{"compound": "corundum (Al2O3)", "system": "In-for-Al substitution (InAl), charge -1, spin 1/2, about C3 symmetry, nucleus: Al with 6 O at 1.82 to 1.99 Å, 3.74 Å from the atom with the most spin, mean of 3 alike", "method": "DD-PBE0 on HSE06 geometries", "remark": "this charge is never the stable one", "quadrupole coupling constant C_Q(²⁷Al) [MHz]": -3.65, "N↑ − N↓ in the atom's Voronoi cell [electrons]": 0.001}